- gaseous InF3(C2H4), name: (ethylene)trifluoroindium: ωB97M-V//ωB97X-D3(BJ) (remark: not checked against measurements) IE_v 12.31 eV, AIE (cation rearranges) 10.24 eV, EA_vert 0.27 eV, EA_adiab 1.86 eV, vertical electron detachment energy of the anion 3.22 eV